Q: What does r2SCAN give for orthorhombic ordered Mg0.375Zn0.625 in No. 65?
A: The E_form is -0.02 eV atom⁻¹.

Task: estimate the r2SCAN result for Fe3Co in Cmme.
Answer: NN Fe–Co separation 2.43 angstrom and d_NN(Fe–Fe) 2.47 angstrom